Computed values

hydroxylated wurtzite ZnO(0001) with a bridging OH density of 5.6 × 10¹⁴ cm⁻², surface Zn atom (bonded to 4 O, and to I of the adsorbate; 1.1 Å below the adsorbate-free surface's top heavy atom) beside the adsorbed product of the step O-H* + SnI4 → O-SnI3* + HI, adsorbed at a surface density of 0.92 × 10¹⁴ per cm² / PBEsol ΔSCF on r2SCAN+rVV10 geometries (remark: its lab check passed, but had no case like this; the slab has an unscreened polarization field; the slab's own field lowers the top's lines by roughly 0.2 eV against the substrate's; its calibration, in a metal, may not carry over; the product may have lower forms) / Zn 2p3/2 binding energy (referenced to the vacuum level of the adsorbate-free surface, calibrated to one measured line): 1024.39 eV
bare zinc-blende ZnS(110), surface Zn atom (bonded to 3 S, and to Cl of the adsorbate; level with the adsorbate-free surface's top heavy atom) beside reacted SiCl4 (split into Cl3Si (on S and Zn) and Cl (on Zn)), coverage 0.82 per nm² / HSE06 ΔSCF on r2SCAN+rVV10 geometries (remark: its lab check passed, but had no case like this; its calibration, in a metal, may not carry over; other products may be lower) / Zn 2p3/2 binding energy (referenced to the vacuum level of the adsorbate-free surface, calibrated to one measured line): 1027.36 eV